Computed values

compound  space group  theory  result
cubic Cd4SO3  #215  hybrid DFT (HSE06)  calculated band gap 0.88 eV
tetragonal LaZnSn2  #129  DFT (r2SCAN)  bulk modulus 59 GPa